Simulation summary

Crystal  Symmetry  System  Theory  Result  observed
wurtzite cadmium sulfide  P6_3mc  -  r2SCAN  DOS effective mass of electrons mde 0.16 mₑ; lightest principal electron mass 0.16 mₑ; largest principal value of the conduction-band effective mass tensor 0.17 mₑ; energy of the next band above the CBM at the same k-point, relative to the CBM 1.59 eV; density of states effective mass of holes mdh 1.97 mₑ; effective hole mass mh* along the direction of smallest mass 1.16 mₑ  electron mass 0.2 m_e (300 K), hole mass 0.8 m_e (300 K)
ZrTc3  Fm-3m  -  PBEsol  V/N 15.5 Å^3/atom  -
Li18Cu12P13  R3  wavelength: 633, thickness: 10  r2SCAN, for the best-conducting or the mean polarisation  Epl of the lowest plasmon mode (best-conducting or average polarization) 2.15 eV  -
Li2PbBi  I4/mmm  no spin  r2SCAN+rVV10  formation energy from the elements -0.37 eV atom⁻¹  -
SrCa(TeO3)2  P2_1/m  -  DD-r2SCANH with spin-orbit coupling  calculated energy gap 5.73 eV  -
Ba2Zn2As2O  C2/m  -  G0W0 with spin-orbit coupling  calculated energy gap 1.62 eV  -
Sc2Ta4O2Se11  C2/m  -  r2SCAN+rVV10  magnetic moment per atom 0.00 μ_B/atom  -
NaAlSe2  I-42d  -  PBEsol  magnetic moment per atom 0.00 μ_B/atom  -